formula & symmetry & functional & volume [Å³ per atom] \\
\hline
CaPd$_2$As$_4$ & I4/mmm & DFT (r2SCAN) & 22.7 \\